formula & symmetry & theory & electron-phonon coupling constant λ \\
\hline
MgGa2 & Cmcm & linear response in PBEsol & 0.94 \\
rhombohedral BiTl$_{2}$HgAu$_{2}$ & R3m, rhombohedral & linear response in PBEsol & 0.70 \\
tetragonal PtNb$_{5}$Hf$_{2}$ & P4/mmm, tetragonal & linear response in PBEsol & 0.81 \\
tetragonal Ga$_{2}$BaGe$_{2}$ & I4/mmm, tetragonal & linear response in PBEsol & 1.08 \\